Simulation summary

CdHfCl6 (R3), sheet, 1 layer; PBE+D3(BJ); cleavage energy 0.17 J/m²
monoclinic ScSbSeTe2 (Cm, monoclinic), free-standing 2D crystal, 2-layer slab; PET-OMAD-S+D3(BJ) (machine-learned potential); cleavage energy 0.69 J/m²
trigonal Ga2SeS (P3m1, trigonal), free-standing 2D crystal, 2-layer slab; PBE+D3(BJ); cleavage energy 0.30 J/m²
tetragonal PbZnO2 (P4mm, tetragonal), free-standing 2D crystal, 4-layer slab; LDA; cleavage energy 0.80 J/m²
graphite (C) (P63/mmc, hexagonal), free-standing 2D crystal, 2-layer slab; rev-vdW-DF2 (remark: doubtful); cleavage energy 0.39 J/m²
monoclinic ZrSnS4 (C2/m, monoclinic), free-standing 2D crystal, 3-layer slab; r²SCAN+rVV10; cleavage energy 0.29 J/m²
monoclinic WMoSe4 (C2/m, monoclinic), free-standing 2D crystal, 2-layer slab; PBE+D3(BJ); cleavage energy 0.58 J/m²
rhombohedral YCl (R-3m, rhombohedral), free-standing 2D crystal, 3-layer slab; PBE+D3(BJ); cleavage energy 0.24 J/m²
monoclinic SnSSe (Cm, monoclinic), free-standing 2D crystal, 2-layer slab; PET-MAD-S 1.6+D3(BJ) (machine-learned potential); cleavage energy 0.30 J/m²
rhombohedral MoSe2, free-standing 2D crystal, 4-layer slab; rVV10; cleavage energy 0.48 J/m²
monoclinic AlBr3 (C2/m, monoclinic), free-standing 2D crystal, 2-layer slab; PBE+D3(BJ); cleavage energy 0.21 J/m²
BiInSb2Te6 (Cm), sheet, 1 layer; PBE+D3(BJ); cleavage energy 0.46 J/m²
monoclinic Sn3SSe5 (Cm, monoclinic), free-standing 2D crystal, layer count 1; PET-OMAD-S+D3(BJ) (machine-learned potential); cleavage energy 0.57 J/m²
beta-GaS (P63/mmc, hexagonal), free-standing 2D crystal, 4-layer slab; PBE+D3(BJ); cleavage energy 0.31 J/m²
rhombohedral Bi2Te3 (R-3m, rhombohedral), free-standing 2D crystal, layer count 1; PBE+rVV10L; cleavage energy 0.30 J/m²
TiSTe (P3m1), sheet, 2 layers; PBE+D3(BJ); cleavage energy 0.57 J/m²
rhombohedral Hf2ZrS6 (R-3, rhombohedral), free-standing 2D crystal, 2-layer slab; PBE+D3(BJ); cleavage energy 0.42 J/m²
rhombohedral Pt3SeS5 (R3, rhombohedral), free-standing 2D crystal, 2-layer slab; MACE-MPA-0+D3(BJ) (machine-learned potential); cleavage energy 0.66 J/m²
rhombohedral YSbI6 (R3, rhombohedral), free-standing 2D crystal, layer count 1; r²SCAN+D3(BJ); cleavage energy 0.17 J/m²
tetragonal SnCuO2 (P4mm, tetragonal), free-standing 2D crystal, layer count 1; rVV10; cleavage energy 0.39 J/m²
NbWSn2S8 (Cm), sheet, 2 layers; PBE+D3(BJ); cleavage energy 0.44 J/m²
CaCdBr4 (C2/m), sheet, 1 layer; CHGNet 0.3.0+D3(BJ) (machine-learned potential); cleavage energy 0.17 J/m²
gamma-InSe, free-standing 2D crystal, 3-layer slab; PBE+D3(BJ); cleavage energy 0.31 J/m²
rhombohedral BiScSe2Te (R3m, rhombohedral), free-standing 2D crystal, layer count 1; optB88-vdW; cleavage energy 0.40 J/m²
monoclinic NaGeI3 (P21/m, monoclinic), free-standing 2D crystal, layer count 1; MACE-MPA-0+D3(BJ) (machine-learned potential); cleavage energy 0.31 J/m²
monoclinic ZrSn2Se6 (C2/m, monoclinic), free-standing 2D crystal, layer count 1; rev-vdW-DF2; cleavage energy 0.29 J/m²
trigonal InPN2 (P3m1, trigonal), free-standing 2D crystal, 2-layer slab; PBE+D3(BJ); cleavage energy 0.40 J/m²
2H β-GaSe, free-standing 2D crystal, layer count 1; PBEsol+D3(BJ); cleavage energy 0.47 J/m²
monoclinic HSnPO3 (Cc, monoclinic), free-standing 2D crystal, 2-layer slab; rev-vdW-DF2; cleavage energy 0.30 J/m²
monoclinic SnGeS2Se2 (Pm, monoclinic), free-standing 2D crystal, layer count 1; PBE+D3(BJ); cleavage energy 0.35 J/m²
monoclinic SnGeSe2 (P21/m, monoclinic), free-standing 2D crystal, layer count 1; rev-vdW-DF2 (remark: doubtful); cleavage energy 0.45 J/m²
1T-HfSe2 (P-3m1), sheet, 3 layers; LDA; cleavage energy 0.25 J/m²